Task: estimate the r2SCAN with spin–orbit coupling result for Na4HF3 (Pm-3m, No. 221).
Answer: spin-splitting energy ΔE (VB) 0.00 meV, α (VB spin splitting) 0.00 eV Å, conduction-band spin splitting 0.00 meV and conduction-band spin-splitting constant α 0.00 eV Å

Q: What does r2SCAN give for Sc2Pt4GaAl (P-3m1, No. 164)?
A: The average interband ε₂ between 800 and 2500 nm is 34.